Computed values

Formula, Space group, System, Method, Quadrupole coupling eQVzz/h of ⁶⁷Zn [MHz], Net spin on the atom (in its Voronoi cell) [electrons]
wurtzite ZnO, P63mc, "As on O's site, charge 0, spin 1/2, about Cs symmetry, nucleus: Zn with 3 O at 1.95 to 1.97 Å and 1 As at 2.33 Å, 2.33 Å from the atom with the most spin", r2SCAN on HSE06 geometries, 11.8, 0.041